Relaxed structures from a DFT study of an O vacancy holding one H in amorphous In-Hf-Zn oxide (In:Hf:Zn = 3:1:2)

They can include metastable forms and reference structures, such as a clean host or a free molecule. Learned potentials proposed many of the starting structures, and made any amorphous part.

A periodic cell (Hf10In30O85Zn20), relaxed in r2SCAN:
145
Lattice="12.2033 0 0 0 12.2033 0 0 0 12.2033" pbc="T T T"
In 3.806 11.86 0.146
O 6.485 8.388 0.332
O 4.509 1.73 0.438
O 7.625 1.851 0.376
In 9.984 5.382 0.526
O 11.509 10.834 0.53
Zn 2.933 2.782 0.851
O 2.958 4.939 0.934
O 1.985 11.726 1.147
O 1.432 8.334 1.213
In 11.883 2.808 1.31
Hf 0.949 6.01 1.344
O 8.188 6.231 1.265
In 6.578 0.366 1.539
In 4.973 9.063 1.496
O 7.73 10.712 1.483
O 5.662 5.674 1.641
O 11.324 6.867 1.585
In 8.232 8.441 1.566
In 11.656 9.039 1.649
Zn 8.666 2.637 1.832
O 10.123 3.824 1.961
O 4.957 11.042 2.152
O 11.989 1.167 2.597
O 0.417 4.408 2.58
O 2.594 2.186 2.685
Hf 3.962 5.787 2.698
O 7.264 3.634 2.808
O 9.831 9.198 2.764
O 8.279 0.992 2.893
O 3.998 7.901 2.88
Zn 2.183 8.925 2.887
In 1.866 0.222 3.092
O 1.991 6.392 3.091
Hf 7.278 5.674 3.168
In 8.886 11.166 3.153
O 7.239 7.835 3.319
O 5.836 0.996 3.432
Zn 4.231 2.147 3.736
O 0.217 8.769 3.7
Zn 1.749 3.611 3.814
O 2.868 10.426 3.854
O 3.632 4.253 4.041
In 10.827 4.41 4.13
O 9.205 5.934 4.055
O 5.467 5.992 4.138
In 10.459 7.716 4.208
Hf 4.919 11.275 4.226
Hf 7.314 2.303 4.358
O 9.717 2.54 4.408
Hf 11.331 1.121 4.496
O 7.255 10.814 4.465
O 3.536 0.489 4.661
Zn 1.159 7.217 4.691
O 10.123 11.71 4.679
O 0.252 2.969 4.849
O 0.759 12.13 4.824
Zn 4.055 7.796 5.04
O 11.746 6.297 5.136
O 7.151 4.393 5.181
In 7.246 8.74 5.209
O 5.11 9.382 5.274
O 5.377 2.578 5.373
Hf 5.102 4.582 5.583
O 9.458 8.777 5.708
In 1.724 10.481 5.713
O 2.25 8.341 5.898
Zn 10.542 10.453 6.109
O 7.974 1.693 6.243
O 5.598 11.912 6.173
O 10.275 4.359 6.349
O 3.922 6.258 6.278
In 7.78 11.766 6.398
Zn 9.747 2.523 6.477
In 8.427 5.394 6.516
O 7.085 7.009 6.524
In 4.075 1.079 6.694
O 11.308 1.365 6.678
O 2.827 2.731 6.725
In 0.717 2.69 6.936
O 0.043 10.106 6.872
O 1.138 4.724 7.184
O 7.327 9.722 7.197
O 3.101 11.215 7.168
In 11.585 5.803 7.282
In 5.178 10.145 7.36
O 9.589 11.431 7.506
Zn 5.497 6.679 7.582
Zn 8.911 8.365 7.61
O 5.197 4.597 7.718
O 9.618 6.559 7.907
In 2.565 7.687 7.904
In 3.024 4.4 8.015
O 7.967 4.107 8.225
Zn 7.87 2.025 8.277
O 4.685 8.271 8.294
O 7.234 0.106 8.447
Zn 10.941 0.458 8.449
O 0.387 7.376 8.375
O 4.247 1.428 8.779
In 12.153 9.478 8.799
O 0.72 1.968 8.982
Zn 8.352 10.743 8.959
O 9.666 1.848 9.125
Zn 2.854 11.104 9.11
O 3.098 6.133 9.154
Zn 6.272 4.127 9.305
O 11.43 4.832 9.337
O 9.903 9.242 9.26
O 2.112 9.284 9.351
O 4.808 10.754 9.367
In 9.217 5.108 9.614
Zn 2.578 1.75 9.685
In 5.747 0.432 9.807
O 11.764 11.441 9.857
O 6.879 2.285 10.078
O 2.554 3.754 10.116
O 7.279 9.455 10.137
O 7.43 6.352 10.172
In 12.004 6.66 10.348
In 5.254 8.894 10.352
In 0.282 3.373 10.474
Zn 8.633 7.96 10.472
O 2.439 0.005 10.668
O 12.092 8.794 10.914
O 9.001 11.778 10.939
Hf 9.116 1.801 11.028
Hf 3.399 5.444 11.048
O 10.034 6.575 10.972
O 5.312 4.47 11.071
Hf 10.451 10.335 11.095
O 9.187 3.83 11.315
O 4.518 7.105 11.257
In 1.996 8.742 11.435
O 1.62 6.571 11.482
Zn 7.522 10.576 11.736
In 0.568 0.199 11.836
O 10.986 1.649 11.803
Zn 5.959 2.747 11.826
O 5.901 11.801 11.764
In 6.435 6.211 11.988
O 3.831 9.673 11.961
O 1.273 2.254 12.142
O 9.345 9.007 12.096
O 12.071 4.697 12.163

A periodic cell (HHf10In30O84Zn20, charge +1), relaxed in r2SCAN:
145
Lattice="12.2033 0 0 0 12.2033 0 0 0 12.2033" pbc="T T T"
O 6.521 8.407 0.428
In 10.03 5.438 0.548
O 11.523 10.82 0.516
Zn 2.901 2.805 0.719
O 8.285 1.585 0.769
O 3.014 4.971 0.902
O 2.019 11.727 1.127
O 1.432 8.394 1.21
In 11.835 2.784 1.285
Hf 0.969 6.025 1.315
O 8.228 6.283 1.285
In 6.686 0.404 1.486
In 4.972 9.172 1.47
O 7.834 10.757 1.498
O 5.529 2.312 1.648
O 11.364 6.907 1.622
In 8.285 8.472 1.601
O 5.765 5.549 1.696
In 11.693 9.093 1.736
H 6.261 2.906 1.987
Zn 8.387 3.157 1.964
O 10.189 3.905 1.99
O 5.137 11.112 2.287
O 2.675 2.181 2.54
O 0.51 4.392 2.493
O 12.047 1.182 2.616
Hf 3.997 5.786 2.651
O 4.091 7.906 2.831
O 9.854 9.206 2.828
Zn 2.235 8.82 2.905
In 1.965 0.245 3.057
O 2.035 6.451 3.066
Hf 7.324 5.781 3.212
In 8.775 11.148 3.269
O 7.318 7.802 3.389
O 7.41 0.789 3.46
Zn 4.407 2.199 3.454
Zn 1.786 3.545 3.721
O 0.263 8.781 3.782
O 3.646 4.243 3.949
O 2.929 10.338 3.888
In 10.855 4.375 4.136
O 9.261 5.928 4.092
O 5.46 5.99 4.159
In 10.502 7.697 4.245
O 9.73 2.447 4.284
Hf 4.924 11.024 4.296
O 3.823 0.52 4.389
Hf 11.387 1.128 4.521
Hf 7.663 2.4 4.595
O 7.227 10.627 4.569
O 10.134 11.731 4.64
Zn 1.18 7.135 4.713
O 0.291 2.977 4.83
O 0.885 12.165 4.81
O 5.563 2.536 5.035
O 7.221 4.442 5.025
Zn 4.036 7.689 5.044
O 11.769 6.224 5.151
In 7.275 8.649 5.333
O 5.1 9.234 5.381
Hf 5.071 4.494 5.501
In 1.648 10.38 5.652
O 9.482 8.73 5.759
O 2.245 8.277 5.912
Zn 10.492 10.45 6.1
O 3.87 6.137 6.235
O 5.599 11.871 6.151
O 8.115 1.734 6.423
O 10.251 4.249 6.353
In 7.742 11.786 6.448
O 3.008 2.811 6.503
In 8.443 5.351 6.54
In 4.056 1.026 6.587
O 7.075 6.929 6.568
O 11.406 1.322 6.687
In 0.873 2.61 6.902
O 12.199 10.073 6.85
O 3.089 11.212 7.041
Zn 9.902 2.509 7.104
O 1.178 4.648 7.223
In 11.607 5.707 7.288
O 7.327 9.711 7.278
In 5.189 10.134 7.41
Zn 5.401 6.665 7.494
O 9.554 11.423 7.499
O 5.262 4.543 7.633
Zn 8.985 8.33 7.661
O 9.636 6.486 7.911
In 2.525 7.669 7.92
In 3.089 4.359 8.009
O 7.939 4.08 8.292
O 4.664 8.264 8.275
O 0.376 7.305 8.386
O 7.17 0.129 8.476
Zn 10.935 0.367 8.453
Zn 7.74 2.048 8.47
O 4.246 1.398 8.669
In 12.115 9.415 8.775
O 0.915 1.953 8.943
Zn 8.323 10.749 8.992
Zn 2.763 11.121 8.971
O 9.696 1.892 9.063
O 3.228 6.139 9.096
Zn 6.331 4.617 9.321
O 11.418 4.769 9.324
O 9.866 9.2 9.254
O 2.081 9.275 9.309
O 4.73 10.772 9.392
In 9.265 5.045 9.657
In 5.68 0.449 9.848
O 11.715 11.37 9.799
Zn 2.75 1.771 9.892
O 2.55 3.839 10.104
O 7.396 6.264 10.173
O 7.228 9.425 10.166
In 5.207 8.886 10.321
O 6.991 2.099 10.435
In 0.304 3.316 10.42
In 12.013 6.598 10.379
Zn 8.608 7.941 10.464
O 2.266 12.042 10.584
O 12.059 8.763 10.887
O 8.989 11.73 10.871
O 5.315 4.544 11.023
Hf 3.399 5.502 11.02
O 10.013 6.573 10.955
Hf 9.099 1.782 11.134
Hf 10.456 10.303 11.095
O 4.578 7.13 11.294
O 9.195 3.819 11.385
In 1.937 8.827 11.424
O 1.673 6.648 11.459
O 3.998 1.732 11.642
O 11.058 1.635 11.696
Zn 5.653 2.77 11.745
Zn 7.533 10.553 11.747
In 0.54 0.199 11.819
O 5.875 11.823 11.845
O 3.823 9.688 11.955
O 1.221 2.281 12.119
O 12.095 4.805 12.078
In 6.455 6.246 12.053
O 9.307 8.998 12.072
In 3.719 11.852 12.159

A periodic cell (HHf10In30O84Zn20, charge +1), relaxed in HSE06:
145
Lattice="12.2033 0 0 0 12.2033 0 0 0 12.2033" pbc="T T T"
O 6.521 8.402 0.468
O 11.555 10.775 0.508
In 10.053 5.443 0.558
O 8.229 1.595 0.746
Zn 2.862 2.8 0.713
O 3.03 5.009 0.879
O 2.032 11.78 1.136
O 1.433 8.41 1.202
In 11.822 2.767 1.282
Hf 0.992 6.026 1.294
O 8.243 6.285 1.279
In 6.684 0.393 1.494
In 4.961 9.184 1.457
O 7.839 10.765 1.513
O 5.525 2.29 1.65
O 11.383 6.906 1.589
In 8.288 8.469 1.611
O 5.78 5.555 1.688
In 11.693 9.071 1.746
Zn 8.403 3.152 1.948
H 6.238 2.887 1.987
O 10.217 3.907 1.989
O 5.149 11.091 2.309
O 0.554 4.38 2.419
O 2.672 2.19 2.538
O 12.074 1.198 2.633
Hf 4.016 5.794 2.644
O 4.101 7.911 2.816
O 9.856 9.192 2.825
Zn 2.232 8.795 2.911
In 1.965 0.267 3.066
O 2.048 6.458 3.066
Hf 7.35 5.778 3.203
In 8.768 11.144 3.282
O 7.355 7.8 3.411
O 7.439 0.794 3.451
Zn 4.402 2.207 3.451
Zn 1.781 3.563 3.701
O 0.247 8.749 3.776
O 3.66 4.253 3.942
O 2.924 10.32 3.91
O 9.29 5.923 4.044
O 5.487 5.984 4.138
In 10.822 4.368 4.166
In 10.49 7.689 4.248
O 9.742 2.445 4.303
Hf 4.904 11.018 4.306
O 3.817 0.52 4.392
Hf 11.401 1.132 4.525
Hf 7.665 2.402 4.592
O 7.239 10.639 4.599
O 10.177 11.719 4.591
Zn 1.163 7.12 4.717
O 0.283 3.007 4.828
O 0.9 12.168 4.814
O 5.582 2.556 5.003
O 7.248 4.455 5.046
Zn 4.017 7.706 5.053
O 11.75 6.221 5.166
In 7.277 8.652 5.338
O 5.109 9.232 5.387
Hf 5.099 4.508 5.481
In 1.644 10.381 5.659
O 9.479 8.723 5.755
O 2.233 8.268 5.928
Zn 10.491 10.449 6.076
O 3.887 6.123 6.204
O 5.574 11.868 6.16
O 8.104 1.728 6.427
O 10.229 4.259 6.369
O 2.994 2.786 6.536
In 7.716 11.787 6.462
In 4.017 0.997 6.604
In 8.417 5.337 6.599
O 7.081 6.936 6.581
O 11.42 1.337 6.691
O 12.196 10.066 6.844
In 0.871 2.627 6.906
O 3.071 11.208 7.042
Zn 9.894 2.501 7.093
O 1.169 4.656 7.229
In 11.595 5.713 7.294
O 7.31 9.709 7.28
In 5.189 10.134 7.41
Zn 5.383 6.682 7.482
O 9.536 11.413 7.466
O 5.268 4.557 7.627
Zn 8.984 8.317 7.652
O 9.631 6.476 7.926
In 2.5 7.7 7.942
In 3.096 4.398 7.967
O 7.952 4.076 8.327
O 4.64 8.283 8.264
Zn 10.898 0.347 8.44
O 0.363 7.315 8.39
O 7.166 0.108 8.48
Zn 7.748 2.03 8.489
O 4.242 1.341 8.678
In 12.093 9.417 8.765
O 0.936 2.003 8.947
Zn 8.317 10.728 8.991
Zn 2.761 11.123 8.982
O 9.695 1.871 9.073
O 3.237 6.159 9.068
Zn 6.333 4.617 9.331
O 11.426 4.795 9.317
O 9.848 9.195 9.253
O 2.057 9.288 9.316
O 4.726 10.767 9.386
In 9.28 5.032 9.686
O 11.692 11.349 9.778
In 5.692 0.429 9.852
Zn 2.757 1.772 9.883
O 2.581 3.873 10.076
O 7.414 6.243 10.2
O 7.202 9.409 10.18
In 5.192 8.897 10.304
O 6.981 2.08 10.428
In 0.409 3.42 10.381
In 12.005 6.617 10.386
Zn 8.604 7.933 10.477
O 2.237 12.042 10.598
O 12.049 8.76 10.87
O 8.978 11.703 10.865
O 5.316 4.548 11.03
Hf 3.422 5.532 11.003
O 10.016 6.564 10.966
Hf 10.462 10.295 11.098
Hf 9.121 1.754 11.151
O 4.613 7.143 11.265
O 9.252 3.791 11.389
O 1.696 6.677 11.43
In 1.915 8.842 11.423
O 3.973 1.74 11.644
Zn 5.645 2.759 11.737
In 0.533 0.203 11.847
O 11.005 1.501 11.835
Zn 7.536 10.534 11.76
O 5.848 11.823 11.857
O 12.118 4.857 12.028
O 3.806 9.691 11.951
O 1.174 2.314 12.079
In 6.463 6.258 12.06
O 9.286 9.008 12.073
In 3.704 11.86 12.142

A periodic cell (HHf10In30O84Zn20, charge +1), relaxed in r2SCAN:
145
Lattice="12.2033 0 0 0 12.2033 0 0 0 12.2033" pbc="T T T"
O 0.012 4.797 0.036
O 6.698 8.078 0.33
O 11.613 10.859 0.526
In 10.115 5.287 0.586
O 8.216 1.632 0.798
Zn 3.061 2.051 0.839
O 3.034 5.367 0.892
O 1.479 8.57 1.195
O 2.199 12.161 1.166
Hf 1.073 6.254 1.339
O 8.356 6.131 1.397
In 5.46 9.307 1.405
In 6.524 0.522 1.465
O 5.031 2.142 1.469
In 8.429 8.307 1.508
O 7.415 10.425 1.54
In 0.191 3.036 1.569
O 11.407 7.012 1.603
O 5.872 5.415 1.74
In 11.759 9.182 1.841
H 9.461 0.066 2.101
Zn 9.614 1.96 2.127
O 10.379 3.836 2.107
O 4.947 11.232 2.176
O 11.589 1.348 2.548
O 4.333 8.006 2.512
Hf 4.074 5.942 2.569
O 2.315 2.298 2.688
O 0.68 4.719 2.743
Zn 2.593 8.9 2.745
O 9.843 9.188 2.799
O 2.186 6.786 3.107
In 2.128 0.219 3.193
Hf 7.34 5.931 3.208
In 8.786 11.051 3.158
Zn 4.372 2.382 3.38
O 7.371 7.893 3.379
O 6.731 0.832 3.548
O 3.749 4.325 3.909
O 0.141 8.878 3.898
O 2.934 10.439 3.878
O 9.41 2.296 4.12
Zn 1.838 3.688 4.054
O 5.439 6.23 4.147
In 10.893 4.47 4.152
O 9.238 5.977 4.196
Hf 5.101 11.193 4.207
O 3.896 0.658 4.333
In 10.48 7.76 4.301
Hf 11.273 1.084 4.538
O 7.258 10.651 4.532
Hf 7.439 2.294 4.691
O 7.194 4.365 4.684
Zn 1.137 7.273 4.673
O 0.756 12.157 4.711
O 0.139 2.96 4.826
O 9.987 11.741 4.778
Zn 4.077 7.713 5.131
O 11.769 6.285 5.188
O 5.422 2.659 5.301
O 5.085 9.332 5.266
In 7.192 8.629 5.361
Hf 5.137 4.698 5.488
In 1.629 10.384 5.616
O 9.389 8.729 5.793
O 2.281 8.324 5.89
Zn 10.473 10.444 6.104
O 5.605 11.927 6.138
O 3.785 6.1 6.235
O 10.185 4.231 6.284
O 8.03 1.671 6.444
O 2.772 2.795 6.415
O 6.821 6.689 6.382
In 4.097 1.186 6.494
In 8.411 5.359 6.46
In 7.748 11.702 6.467
O 11.268 1.343 6.708
O 12.18 10.056 6.801
In 0.742 2.569 6.969
O 3.024 11.297 7.034
Zn 9.784 2.569 7.166
O 1.049 4.614 7.195
In 11.539 5.728 7.301
O 7.219 9.651 7.262
In 5.064 10.217 7.357
O 9.494 11.328 7.564
O 5.22 4.559 7.657
Zn 5.311 6.609 7.681
Zn 9.035 8.393 7.703
In 3.008 4.412 7.886
O 9.554 6.485 7.871
In 2.453 7.688 7.883
O 7.954 4.035 8.207
O 4.635 8.314 8.201
O 0.291 7.318 8.364
O 7.112 0.083 8.512
Zn 10.803 0.348 8.458
O 4.285 1.538 8.536
Zn 7.656 1.995 8.488
In 12.072 9.434 8.734
O 0.936 1.91 9.022
O 3.194 6.163 9.003
Zn 2.669 11.13 8.973
O 9.609 1.878 9.06
Zn 8.26 10.738 9.064
O 2.028 9.261 9.191
Zn 6.305 4.415 9.332
O 9.84 9.172 9.295
O 11.396 4.791 9.383
O 4.643 10.813 9.382
Zn 2.801 1.97 9.724
In 9.228 5.062 9.653
O 11.665 11.368 9.704
In 5.584 0.506 9.842
O 2.472 3.925 10.037
O 7.392 6.141 10.14
O 7.22 9.433 10.2
In 5.208 8.877 10.252
O 6.94 2.188 10.431
In 11.976 6.679 10.395
In 0.244 3.298 10.507
Zn 8.57 7.935 10.539
O 2.063 11.35 10.849
O 12.036 8.826 10.855
O 9.015 11.771 10.917
O 5.207 4.459 11.021
Hf 3.321 5.571 10.984
O 9.991 6.558 11.033
Hf 9.103 1.807 11.139
O 4.662 7.042 11.076
Hf 10.528 10.352 11.102
O 3.961 1.422 11.254
O 9.262 3.816 11.37
O 1.632 6.792 11.406
In 1.907 9.086 11.367
O 11.106 1.673 11.54
Zn 5.514 2.731 11.808
Zn 7.603 10.613 11.774
O 5.951 11.829 11.805
In 0.553 0.277 11.875
In 6.409 6.071 11.999
O 3.997 9.546 11.978
O 1.335 2.297 12.148
O 9.333 9.094 12.056
In 3.799 11.629 12.129

A periodic cell (HHf10In30O84Zn20, charge +1), relaxed in HSE06:
145
Lattice="12.2033 0 0 0 12.2033 0 0 0 12.2033" pbc="T T T"
O 6.64 8.088 0.374
O 11.62 10.829 0.516
In 10.102 5.319 0.581
O 8.223 1.606 0.815
Zn 3.062 2.042 0.854
O 3.062 5.41 0.867
O 1.46 8.565 1.17
O 2.207 12.149 1.175
Hf 1.078 6.231 1.303
O 8.349 6.161 1.396
In 5.41 9.316 1.431
In 6.518 0.514 1.471
O 5.064 2.139 1.464
In 0.089 3.047 1.478
O 11.41 6.982 1.538
In 8.381 8.329 1.516
O 7.396 10.422 1.568
O 5.87 5.434 1.74
In 11.727 9.129 1.808
H 9.461 0.028 2.071
O 10.345 3.875 2.117
Zn 9.585 1.98 2.153
O 4.938 11.229 2.205
O 11.569 1.386 2.534
O 0.706 4.669 2.645
Hf 4.07 5.948 2.574
O 4.315 8.028 2.601
O 2.421 2.239 2.728
Zn 2.539 8.895 2.74
O 9.828 9.162 2.785
O 2.163 6.766 3.08
In 2.192 0.181 3.204
Hf 7.346 5.937 3.216
In 8.822 11.039 3.159
Zn 4.394 2.349 3.391
O 7.379 7.893 3.407
O 6.704 0.832 3.562
O 0.099 8.815 3.847
O 3.732 4.347 3.902
O 2.905 10.42 3.887
Zn 1.817 3.67 3.958
O 9.395 2.301 4.132
O 5.458 6.211 4.141
In 10.857 4.452 4.167
O 9.237 5.97 4.19
Hf 5.17 11.219 4.227
In 10.463 7.742 4.299
O 3.918 0.618 4.393
Hf 11.314 1.089 4.522
O 7.314 10.686 4.566
Hf 7.429 2.292 4.709
O 7.189 4.365 4.714
Zn 1.121 7.269 4.662
O 10.067 11.731 4.73
O 0.795 12.184 4.706
O 0.139 2.986 4.814
Zn 4.068 7.776 5.066
O 11.755 6.26 5.175
O 5.408 2.66 5.284
O 5.122 9.365 5.276
In 7.221 8.66 5.369
Hf 5.105 4.697 5.463
In 1.663 10.419 5.645
O 9.411 8.731 5.793
O 2.268 8.339 5.878
Zn 10.491 10.451 6.091
O 3.805 6.155 6.196
O 5.627 11.936 6.177
O 10.158 4.228 6.288
O 6.884 6.749 6.395
In 4.109 1.181 6.523
O 8.02 1.678 6.461
O 2.798 2.792 6.489
In 8.393 5.346 6.488
In 7.746 11.714 6.512
O 11.296 1.359 6.699
O 0.001 10.073 6.798
In 0.761 2.579 6.965
O 3.044 11.298 7.052
Zn 9.789 2.548 7.157
O 1.044 4.615 7.191
In 11.533 5.718 7.29
O 7.222 9.663 7.275
In 5.077 10.224 7.369
O 9.503 11.33 7.545
O 5.202 4.609 7.636
Zn 5.306 6.67 7.586
Zn 9.042 8.361 7.691
In 2.997 4.443 7.886
O 9.561 6.46 7.875
In 2.445 7.716 7.866
O 7.934 4.051 8.24
O 4.619 8.338 8.201
O 0.273 7.324 8.341
O 7.13 0.077 8.543
Zn 10.799 0.347 8.453
Zn 7.658 2.005 8.527
O 4.315 1.499 8.558
In 12.063 9.433 8.72
O 0.954 1.929 9.017
O 3.143 6.188 8.989
Zn 2.677 11.115 8.99
O 9.614 1.881 9.069
Zn 8.263 10.713 9.069
O 2.008 9.259 9.191
Zn 6.29 4.527 9.315
O 9.818 9.17 9.287
O 11.4 4.781 9.37
O 4.647 10.809 9.396
Zn 2.83 1.985 9.723
In 9.239 5.043 9.669
O 11.646 11.343 9.689
In 5.603 0.484 9.868
O 2.494 3.933 10.022
O 7.413 6.142 10.181
O 7.203 9.42 10.222
In 5.199 8.886 10.258
In 11.977 6.671 10.362
O 6.965 2.129 10.475
In 0.256 3.29 10.488
Zn 8.575 7.927 10.542
O 12.025 8.811 10.829
O 2.04 11.341 10.866
O 9.02 11.755 10.932
O 5.214 4.47 11.013
Hf 3.324 5.586 10.96
O 10.008 6.545 11.013
O 4.673 7.045 11.038
Hf 10.525 10.335 11.094
Hf 9.101 1.796 11.157
O 3.963 1.412 11.268
O 9.267 3.806 11.382
O 1.616 6.776 11.387
In 1.878 9.094 11.361
O 11.119 1.67 11.568
Zn 5.526 2.735 11.8
Zn 7.598 10.6 11.794
O 5.931 11.807 11.829
In 0.555 0.269 11.923
In 6.39 6.09 12.011
O 3.973 9.543 11.984
O 9.317 9.087 12.063
In 3.782 11.623 12.116
O 1.335 2.289 12.157
O 12.193 4.768 12.198

A periodic cell (HHf10In30O84Zn20, charge +1), relaxed in r2SCAN:
145
Lattice="12.2033 0 0 0 12.2033 0 0 0 12.2033" pbc="T T T"
O 6.534 8.424 0.409
O 7.879 1.77 0.542
In 10.012 5.45 0.532
O 11.522 10.819 0.536
Zn 2.908 2.716 0.694
O 3 4.974 0.908
O 2.023 11.758 1.114
O 1.446 8.362 1.217
In 11.866 2.781 1.295
Hf 0.973 6.005 1.333
O 8.244 6.3 1.307
In 6.588 0.36 1.496
In 4.959 9.115 1.459
O 7.859 10.805 1.473
O 11.366 6.897 1.616
In 8.282 8.499 1.601
O 5.487 2.222 1.659
O 5.772 5.599 1.689
In 11.698 9.077 1.72
Zn 7.289 3.154 1.869
O 10.207 3.958 2.072
H 9.317 3.558 2.226
O 5.157 11.04 2.298
O 2.65 2.198 2.528
O 12.061 1.207 2.649
O 0.472 4.389 2.554
Hf 4.003 5.768 2.651
O 4.075 7.885 2.839
O 9.864 9.221 2.825
Zn 2.241 8.812 2.913
In 1.982 0.257 3.057
O 2.037 6.409 3.086
Hf 7.34 5.811 3.231
In 8.801 11.18 3.252
O 7.532 0.848 3.385
Zn 4.479 2.215 3.372
O 7.311 7.833 3.385
Zn 1.818 3.54 3.735
O 0.276 8.775 3.78
O 3.696 4.212 3.945
O 2.923 10.342 3.883
O 9.278 5.948 4.118
In 10.941 4.417 4.233
O 5.466 5.992 4.173
O 3.861 0.533 4.34
O 9.792 2.513 4.323
In 10.516 7.722 4.251
Hf 4.914 10.998 4.297
Hf 11.416 1.142 4.55
Hf 7.747 2.417 4.586
O 7.249 10.649 4.552
O 10.148 11.756 4.649
Zn 1.212 7.141 4.721
O 0.91 12.178 4.824
O 0.339 2.983 4.872
O 7.258 4.442 5.019
O 5.608 2.506 5.07
Zn 4.098 7.626 5.094
O 11.791 6.262 5.183
In 7.291 8.661 5.335
O 5.114 9.215 5.38
Hf 5.114 4.46 5.505
In 1.665 10.376 5.652
O 9.5 8.757 5.762
O 2.288 8.264 5.917
Zn 10.511 10.474 6.105
O 5.616 11.857 6.133
O 3.896 6.071 6.285
O 8.16 1.719 6.41
O 10.289 4.293 6.39
In 7.757 11.775 6.434
In 4.103 1.065 6.514
O 3.023 2.841 6.485
In 8.459 5.384 6.546
O 7.055 6.919 6.54
O 11.415 1.348 6.715
In 0.904 2.622 6.928
O 0.016 10.106 6.863
O 3.121 11.195 7.006
Zn 9.934 2.562 7.139
O 1.173 4.664 7.26
In 11.623 5.757 7.32
O 7.349 9.71 7.27
In 5.204 10.13 7.406
O 9.566 11.438 7.511
Zn 5.456 6.596 7.593
O 5.3 4.487 7.662
Zn 9.012 8.385 7.676
O 9.645 6.54 7.915
In 2.557 7.697 7.939
In 3.117 4.424 7.961
O 8.004 4.087 8.259
O 4.706 8.25 8.277
Zn 7.796 2 8.417
O 0.393 7.363 8.383
O 7.164 0.114 8.471
Zn 10.947 0.391 8.462
O 4.193 1.36 8.609
In 12.143 9.477 8.798
Zn 2.791 11.141 8.936
O 0.888 1.98 8.968
Zn 8.33 10.776 9.003
O 9.707 1.897 9.103
O 3.249 6.161 9.115
O 9.896 9.24 9.277
O 2.106 9.291 9.317
Zn 6.303 4.161 9.359
O 11.428 4.841 9.351
O 4.739 10.774 9.378
In 9.228 5.119 9.654
In 5.649 0.492 9.811
O 11.712 11.423 9.838
Zn 2.73 1.762 9.853
O 2.571 3.859 10.08
O 6.843 2.294 10.216
O 7.437 6.34 10.196
O 7.24 9.461 10.16
In 5.226 8.894 10.319
In 0.406 3.444 10.396
In 12.006 6.682 10.363
Zn 8.603 7.975 10.488
O 2.245 12.023 10.556
O 12.084 8.813 10.9
O 8.973 11.767 10.884
Hf 3.427 5.498 11.035
O 10.039 6.611 10.972
O 5.317 4.524 11.081
Hf 10.435 10.34 11.116
Hf 9.117 1.832 11.152
O 4.565 7.149 11.314
O 9.229 3.86 11.365
In 1.959 8.806 11.43
O 1.639 6.611 11.459
O 3.982 1.717 11.556
Zn 7.505 10.596 11.734
In 0.52 0.193 11.801
O 5.846 11.821 11.791
O 10.931 1.549 11.92
Zn 5.657 2.72 11.857
In 6.466 6.246 12.027
O 3.824 9.683 11.955
O 1.188 2.262 12.057
O 9.325 9.01 12.088
In 3.702 11.841 12.111
O 12.073 4.722 12.168
